{"formula": "[Zn(SO4)2(H2O)4]²⁻(aq)", "case": "octahedral, singlet, ligand bound by 2 sulfuryl O; ligand, in any protonation state: sulfate", "xc": "ωB97M-V/SMD//B3LYP-D4 with no outer waters", "Wiberg bond order from Zn to the ligand's sulfuryl O": 0.13, "min. Zn–O(aqua) Wiberg bond order (WBO)": 0.10, "max. WBI(Zn–OH2)": 0.11}